Computed values

| crystal | space group | case | method | ionization energy [eV] |
|---|---|---|---|---|
| hexagonal lanthanum oxysulphide (01-11) surface | - | - | DFT (r2SCAN) | 5.0 |
| ZnNa2GeO4 (010) surface | No. 7 | - | r2SCAN+rVV10 | 5.7 |
| Mg4Bi2O9 (0001) surface | No. 165 | - | DFT (r2SCAN) | 6.2 |
| cadmium orthogermanate (Cd2GeO4) | No. 62 | (210) face | DFT (r2SCAN) | 7.2 |
| HgMgS2 (110) surface | No. 122 | - | DFT (r2SCAN) | 6.4 |
| distorted infinite-layer FeCaO2 (101) surface | - | - | r2SCAN+U+rVV10 | 4.8 |
| chalcopyrite MgSiAs2 | I-42d | (110) surface | DFT (r2SCAN) | 5.5 |